Calculated properties

| compound | symmetry | system | functional | remark | result |
|---|---|---|---|---|---|
| LiNiO2 | C2/m | (100) surface, 7.2 Å film | PBE | - | mean distance to the nearest neighbour 1.857 Å; distance between the film's outermost nuclei 6.930 Å; shortest distance between two atoms 1.822 Å |
| (110)-oriented chalcopyrite copper aluminium disulphide surface | - | slab thickness = 5.6 Å | r²SCAN | - | mean distance to the nearest neighbour 2.214 Å; distance between the film's outermost nuclei 4.354 Å; shortest distance between two atoms 2.162 Å |
| (010)-oriented ScCu3In2O6 surface | C2/m | slab thickness = 4.9 Å | PBEsol | - | mean distance to the nearest neighbour 1.868 Å; distance between the film's outermost nuclei 3.111 Å; shortest distance between two atoms 1.778 Å |
| (11-20)-oriented Cd5STe4 surface | R3m | slab thickness = 9.2 Å | PBE | - | mean distance to the nearest neighbour 2.726 Å; distance between the film's outermost nuclei 7.592 Å; shortest distance between two atoms 2.500 Å |
| (100)-oriented Sc3Al2N5 surface | C2/m | slab thickness = 13.2 Å | PBEsol | - | mean distance to the nearest neighbour 2.028 Å; distance between the film's outermost nuclei 12.03 Å; shortest distance between two atoms 1.856 Å |
| CoNi3Si4 | - | (100) film, about 8 Å thick (on the ordered crystal's own axes), with Al for the outermost Si | PBE | - | mean distance to the nearest neighbour 2.300 Å; height between the outermost atoms 6.967 Å; distance from a replaced site to the nearest atom of the rest of the film 2.418 Å |
| nickel tungsten oxide (NiWO4) | P2/c | (001) face, slab thickness = 4.9 Å | PBEsol | - | mean distance to the nearest neighbour 1.824 Å; distance between the film's outermost nuclei 4.215 Å; shortest distance between two atoms 1.776 Å |
| (100)-oriented LaAl4 surface | I4/mmm | slab thickness = 4.3 Å | PBE | - | mean distance to the nearest neighbour 2.801 Å; distance between the film's outermost nuclei 2.416 Å; shortest distance between two atoms 2.674 Å |
| Al2NP | R3m | (11-20) surface, 8.7 Å film | PBE | - | mean distance to the nearest neighbour 1.997 Å; distance between the film's outermost nuclei 8.038 Å; shortest distance between two atoms 1.826 Å |
| Ta2C | Pbcn | (001) surface, 8.1 Å film | PBEsol | - | mean distance to the nearest neighbour 2.114 Å; distance between the film's outermost nuclei 6.633 Å; shortest distance between two atoms 2.076 Å |
| (11-20)-oriented wurtzite cadmium(II) telluride surface | P63mc | slab thickness = 11.5 Å | r²SCAN | - | mean distance to the nearest neighbour 2.798 Å; distance between the film's outermost nuclei 9.634 Å; shortest distance between two atoms 2.760 Å |
| (11-20)-oriented PbSnSSe surface | R3m | slab thickness = 6.4 Å | PBE | - | mean distance to the nearest neighbour 2.652 Å; distance between the film's outermost nuclei 4.182 Å; shortest distance between two atoms 2.537 Å |
| (110)-oriented rock salt muriate of potash surface | Fm-3m | slab thickness = 11.3 Å | PBE | - | mean distance to the nearest neighbour 3.110 Å; distance between the film's outermost nuclei 8.936 Å; shortest distance between two atoms 3.077 Å |
| CoCu2 | I4/mmm | (001) surface, 22.5 Å film | PBE | - | mean distance to the nearest neighbour 2.493 Å; distance between the film's outermost nuclei 20.47 Å; shortest distance between two atoms 2.493 Å |
| HfZrN2 | R-3m | (10-10) surface, 5.5 Å film | PBEsol | - | mean distance to the nearest neighbour 2.064 Å; distance between the film's outermost nuclei 4.279 Å; shortest distance between two atoms 2.023 Å |
| arsenic mononitride (AsN) | Cmc21 | free-standing 2D crystal, 3-layer slab | rev-vdW-DF2 | - | mean distance to the nearest neighbour 1.911 Å; height between the outermost atoms 12.39 Å; mean spacing of the layers 5.106 Å |
| 2H-WSSe | P63mc | free-standing 2D crystal, 4-layer slab | r2SCAN+D3(BJ) | - | mean distance to the nearest neighbour 2.450 Å; height between the outermost atoms 22.39 Å; mean spacing of the layers 6.388 Å |
| (001)-oriented IrGe surface | Pnma | slab thickness = 6.3 Å | r²SCAN | - | mean distance to the nearest neighbour 2.453 Å; distance between the film's outermost nuclei 4.933 Å; shortest distance between two atoms 2.444 Å |
| HfZrSSe3 | Pm | free-standing 2D crystal, 2-layer slab | PBE+D3(BJ) | - | mean distance to the nearest neighbour 2.605 Å; height between the outermost atoms 9.245 Å; mean spacing of the layers 6.028 Å |
| GST225 (Ge2Sb2Te5) | Cm | (010) face, slab thickness = 9.2 Å | PBE | - | mean distance to the nearest neighbour 2.817 Å; distance between the film's outermost nuclei 6.763 Å; shortest distance between two atoms 2.708 Å |
| iron trigallide (FeGa3) | P42/mnm | (100) face, slab thickness = 9.3 Å | PBEsol | doubtful | mean distance to the nearest neighbour 2.363 Å; distance between the film's outermost nuclei 7.787 Å; shortest distance between two atoms 2.234 Å |
| m-gallium monotelluride | - | free-standing 2D crystal, 2-layer slab | PBE+D3(BJ) | - | mean distance to the nearest neighbour 2.560 Å; height between the outermost atoms 12.84 Å; mean spacing of the layers 7.355 Å |
| 6R-plumbous iodide | - | free-standing 2D crystal, 4-layer slab | PBE+D3(BJ) | - | mean distance to the nearest neighbour 3.239 Å; height between the outermost atoms 24.96 Å; mean spacing of the layers 7.053 Å |
| (100)-oriented MoPt2-type VPt2 surface | Immm | slab thickness = 9.6 Å | PBE | - | mean distance to the nearest neighbour 2.573 Å; distance between the film's outermost nuclei 8.073 Å; shortest distance between two atoms 2.414 Å |